Simulation summary

| formula | case | theory | remark | pair potential V(r) at r = 3.25 Å [eV] | pair potential V(r) at r = 3.5 Å [eV] |
|---|---|---|---|---|---|
| an isolated pair of neutral Ar and Y atoms | lowest electronic state found, relative to the separate atoms | scalar-relativistic PBE0 | not checked against measurements | 0.113 | 0.063 |